Simulation summary

PY (space group Fm-3m), (001) face, d<sub>slab</sub> = 5.6 Å
functional: PBE+SOC
density of states within about 0.2 eV of the Fermi level: 0.035 states/eV per atom

FeNi (space group R-3m)
functional: DFT (PBEsol)
remark: doubtful
density of states within about 0.2 eV of the Fermi level: 0.972 states/eV per atom
spin polarisation near the Fermi level: -41.68 %